{"compound": "Fe2SiO4F", "space_group": "P-1", "method": "r2SCAN+U", "site magnetic moment (max.) [μB]": 4.04, "volume magnetization μ0M [T]": 0.00, "E(lowest non-FM order) − E(FM) [meV per magnetic atom]": -40}
{"compound": "Li₂MnO₆P", "space_group": "P4₂/m, No. 84", "method": "r2SCAN+U", "site magnetic moment (max.) [μB]": 3.48, "volume magnetization μ0M [T]": 0.00, "E(lowest non-FM order) − E(FM) [meV per magnetic atom]": -18}
{"compound": "Li5Mn2CoP2H4", "space_group": "Fmmm", "method": "r²SCAN", "site magnetic moment (max.) [μB]": 3.78, "volume magnetization μ0M [T]": 0.00, "magnitude of the spin polarization at the Fermi level [%]": 0.0}
{"compound": "FeTlS₂", "space_group": "I-4m2, No. 119", "method": "r²SCAN", "site magnetic moment (max.) [μB]": 3.38, "volume magnetization μ0M [T]": 0.00, "E(lowest non-FM order) − E(FM) [meV per magnetic atom]": -486.9, "experiment": "FeTlS2 (C2/m): ordered moment 1.85 μB (for Fe, moment perpendicular to chain)"}
{"compound": "Ru₂TaZr", "space_group": "Fm-3m, No. 225", "method": "r²SCAN", "remark": "the magnetic order is undecided", "site magnetic moment (max.) [μB]": 0.22, "volume magnetization μ0M [T]": 0.06, "magnitude of the spin polarization at the Fermi level [%]": 46, "E(lowest non-FM order) − E(FM) [meV per magnetic atom]": 1}
{"compound": "Ba3Mn2Fe2O8", "space_group": "P1", "method": "r²SCAN", "site magnetic moment (max.) [μB]": 3.73, "volume magnetization μ0M [T]": 0.00, "E(lowest non-FM order) − E(FM) [meV per magnetic atom]": -304.1}
{"compound": "GaFeF₆", "space_group": "R-3, No. 148", "method": "r2SCAN+U", "site magnetic moment (max.) [μB]": 4.12, "volume magnetization μ0M [T]": 0.00, "E(lowest non-FM order) − E(FM) [meV per magnetic atom]": -4}
{"compound": "Co₂K₂O₅", "space_group": "R-3m, No. 166", "method": "r2SCAN+U", "site magnetic moment (max.) [μB]": 2.76, "volume magnetization μ0M [T]": 0.00, "E(lowest non-FM order) − E(FM) [meV per magnetic atom]": -481.3}
{"compound": "ThCo₂BaO₆", "space_group": "P2₁/m, No. 11", "method": "r2SCAN+U", "site magnetic moment (max.) [μB]": 2.85, "volume magnetization μ0M [T]": 0.00, "E(lowest non-FM order) − E(FM) [meV per magnetic atom]": -23}
{"compound": "MnAs₂O₄", "space_group": "P4₂/mbc, No. 135", "method": "r2SCAN+U", "site magnetic moment (max.) [μB]": 4.17, "volume magnetization μ0M [T]": 0.00, "E(lowest non-FM order) − E(FM) [meV per magnetic atom]": -52}
{"compound": "Fe5O7F", "space_group": "Cm", "method": "r2SCAN+U", "site magnetic moment (max.) [μB]": 3.96, "volume magnetization μ0M [T]": 0.40, "E(lowest non-FM order) − E(FM) [meV per magnetic atom]": -267}
{"compound": "VFeCsSe₄", "space_group": "I-4, No. 82", "method": "r²SCAN", "site magnetic moment (max.) [μB]": 3.29, "volume magnetization μ0M [T]": 0.00, "E(lowest non-FM order) − E(FM) [meV per magnetic atom]": -11}
{"compound": "Rh₂Ba₃O₇", "space_group": "I4/mmm, No. 139", "method": "r²SCAN", "remark": "the magnetic order is undecided", "site magnetic moment (max.) [μB]": 0.56, "volume magnetization μ0M [T]": 0.00, "magnitude of the spin polarization at the Fermi level [%]": 0.0, "E(lowest non-FM order) − E(FM) [meV per magnetic atom]": -3}
{"compound": "La2FeO5", "space_group": "Cmc21", "method": "r2SCAN+U", "remark": "the magnetic order is undecided", "site magnetic moment (max.) [μB]": 3.42, "volume magnetization μ0M [T]": 0.46, "magnitude of the spin polarization at the Fermi level [%]": 100, "E(lowest non-FM order) − E(FM) [meV per magnetic atom]": 1}
{"compound": "GdPt4In", "space_group": "C2221", "method": "r²SCAN", "remark": "the magnetic order is undecided", "site magnetic moment (max.) [μB]": 7.01, "volume magnetization μ0M [T]": 0.75, "magnitude of the spin polarization at the Fermi level [%]": 4, "E(lowest non-FM order) − E(FM) [meV per magnetic atom]": 0.0}
{"compound": "TiNi₂O₄", "space_group": "Cmmm, No. 65", "method": "r2SCAN+U", "site magnetic moment (max.) [μB]": 1.67, "volume magnetization μ0M [T]": 0.00, "E(lowest non-FM order) − E(FM) [meV per magnetic atom]": -92}
{"compound": "Ba3Y2Fe3O12", "space_group": "P1", "method": "r2SCAN+U", "site magnetic moment (max.) [μB]": 3.91, "volume magnetization μ0M [T]": 0.00, "E(lowest non-FM order) − E(FM) [meV per magnetic atom]": -31}
{"compound": "Mn₂CuCl₆", "space_group": "C2/m, No. 12", "method": "r2SCAN+U", "site magnetic moment (max.) [μB]": 4.40, "volume magnetization μ0M [T]": 0.55, "magnitude of the spin polarization at the Fermi level [%]": 100, "E(lowest non-FM order) − E(FM) [meV per magnetic atom]": 39}
{"compound": "Cu₂La₂O₅", "space_group": "P4/mmm, No. 123", "method": "r²SCAN", "site magnetic moment (max.) [μB]": 0.68, "volume magnetization μ0M [T]": 0.00, "E(lowest non-FM order) − E(FM) [meV per magnetic atom]": -81}
{"compound": "RuCrBr₃Cl₃", "space_group": "R3, No. 146", "method": "r2SCAN+U", "site magnetic moment (max.) [μB]": 2.81, "volume magnetization μ0M [T]": 0.00, "E(lowest non-FM order) − E(FM) [meV per magnetic atom]": -8}
{"compound": "UY₃O₆", "space_group": "R-3, No. 148", "method": "r2SCAN+U", "remark": "the magnetic order is undecided", "site magnetic moment (max.) [μB]": 2.37, "volume magnetization μ0M [T]": 0.22, "magnitude of the spin polarization at the Fermi level [%]": 90, "E(lowest non-FM order) − E(FM) [meV per magnetic atom]": 1}
{"compound": "TiVO4", "space_group": "Cmmm", "method": "r2SCAN+U", "site magnetic moment (max.) [μB]": 0.83, "volume magnetization μ0M [T]": 0.00, "E(lowest non-FM order) − E(FM) [meV per magnetic atom]": -1}
{"compound": "BePaGe", "space_group": "P6₃/mmc, No. 194", "method": "r²SCAN", "remark": "the magnetic order is undecided", "site magnetic moment (max.) [μB]": 0.55, "volume magnetization μ0M [T]": 0.16, "magnitude of the spin polarization at the Fermi level [%]": 9, "E(lowest non-FM order) − E(FM) [meV per magnetic atom]": 3}
{"compound": "K2LiMnF6", "space_group": "I4/mmm", "method": "r2SCAN+U", "remark": "the magnetic order is undecided", "site magnetic moment (max.) [μB]": 3.29, "volume magnetization μ0M [T]": 0.37, "E(lowest non-FM order) − E(FM) [meV per magnetic atom]": 0.0}
{"compound": "Mn₂ZnSe₃", "space_group": "Imm2, No. 44", "method": "r²SCAN", "site magnetic moment (max.) [μB]": 4.25, "volume magnetization μ0M [T]": 0.00, "E(lowest non-FM order) − E(FM) [meV per magnetic atom]": -100}
{"compound": "CrFeTlF₆", "space_group": "I-4m2, No. 119", "method": "r2SCAN+U", "site magnetic moment (max.) [μB]": 3.47, "volume magnetization μ0M [T]": 0.62, "E(lowest non-FM order) − E(FM) [meV per magnetic atom]": 4}
{"compound": "VCaP₂Se₆", "space_group": "P-31c, No. 163", "method": "r2SCAN+rVV10", "remark": "the magnetic order is undecided", "site magnetic moment (max.) [μB]": 2.42, "volume magnetization μ0M [T]": 0.00, "E(lowest non-FM order) − E(FM) [meV per magnetic atom]": 0.0}
{"compound": "Fe₂BaP₄", "space_group": "I4/mmm, No. 139", "method": "r²SCAN", "remark": "the magnetic order is undecided", "site magnetic moment (max.) [μB]": 1.47, "volume magnetization μ0M [T]": 0.00, "magnitude of the spin polarization at the Fermi level [%]": 0.0, "E(lowest non-FM order) − E(FM) [meV per magnetic atom]": -3}
{"compound": "VNbO₂", "space_group": "Cmmm, No. 65", "method": "r²SCAN", "site magnetic moment (max.) [μB]": 1.31, "volume magnetization μ0M [T]": 0.00, "magnitude of the spin polarization at the Fermi level [%]": 0.0}
{"compound": "KCr2F6", "space_group": "Fm-3m", "method": "r²SCAN", "site magnetic moment (max.) [μB]": 2.86, "volume magnetization μ0M [T]": 0.65, "magnitude of the spin polarization at the Fermi level [%]": 100, "E(lowest non-FM order) − E(FM) [meV per magnetic atom]": 13}
{"compound": "TiCoLi₄O₆", "space_group": "P2/m, No. 10", "method": "r2SCAN+U", "site magnetic moment (max.) [μB]": 0.95, "volume magnetization μ0M [T]": 0.00, "E(lowest non-FM order) − E(FM) [meV per magnetic atom]": -3}
{"compound": "TiFeO₃", "space_group": "Pnc2, No. 30", "method": "r2SCAN+U", "site magnetic moment (max.) [μB]": 3.39, "volume magnetization μ0M [T]": 0.00, "E(lowest non-FM order) − E(FM) [meV per magnetic atom]": -24, "experiment": "TiFeO3 (R-3): ordered moment 4 μB (for Fe, approximate, neutron diffraction)"}